DFT results

formula; space group; case; theory; calculated band gap [eV]; experiment
ORa₂S; Imm2; -; DFT (r2SCAN); 2.3; -
D019 Fe₃Sn; P6₃/mmc; uniaxially strained by +1% along [11̄00]; DFT (PBEsol); 0.0; -
MgAl2TiO6; R3; -3.6% uniaxial strain along [0001], other dimensions held; hybrid DFT (HSE06); 5.2; -
C₂N₄Sn; Pn3̄m; -; DD-r²SCANH; 7.8; -
Cs₂S₄SrZn₂; C2/m; -; TASK; 3.9; -
ScKTe2; R3m; -; B1WC; 1.9; -
O₃ZnZr; R3̄; -; hybrid DFT (HSE06); 5.7; -
AlAs₄Ga₂In₃P₂; P1; -; hybrid DFT (HSE06); 1.4; -
SnZn3Se2STe; Cm; -; TPSSh; 1.5; -
CaF₆LaNa; P3; (0001) biaxial strain, ε = -3%; DD-RSH-CAM; 13.6; -
AlGaS₃; Cc; uniaxially strained by +1% along [001]; hybrid DFT (HSE06); 3.3; -
2H-SnS2; P-3m1; +0.75% shear strain between [0001] and [11-20]; DFT (r2SCAN); 1.9; unstrained SnS2 (hexagonal, P-3m1): band gap = 2.22 eV (300 K)
CuNi₂Sb; Fm3̄m; -; hybrid DFT (HSE06); 0.0; -
Sr2P2O7; C2/m; -; DFT (PBEsol); 4.9; -
As₂BaCa₂; P3̄m1; using the BaCa₂P₂ cell parameters; DFT (LDA); 1.3; -
Bi3SbS3Te3; Pm; -2.4% uniaxial strain along [010]; HSE06+D3(BJ); 0.9; -